Computed values

* TaCo4Al3 (I4/mmm): r2SCAN meta-GGA second-order elastic constant C11 365 GPa, second-order elastic constant C12 91.2 GPa, second-order elastic constant C13 136 GPa, second-order elastic constant C33 322 GPa, second-order elastic constant C44 140 GPa, second-order elastic constant C66 95.8 GPa